According to rev-vdW-DF2, the band of the O-H stretch of weakly hydrogen-bonded OH bonded to Si (one mode per cell) at the reacting site before the step La-O-H* + Hf(NMe2)4 → La-O-Hf(NMe2)3* + HNMe2 (earlier: LaCp3 binds at O-H and loses Cp as CpH, then H2O replaces the grafted group's Cp with OH, releasing CpH (twice)) on α-cristobalite SiO2(101) surface with 4.9 single silanol groups per nm² (A_cell = 1.6 nm²) (remark: such values missed their lab check in r2SCAN+rVV10; other bonds also changed, which the equation doesn't show) has a harmonic frequency of 3629 1/cm.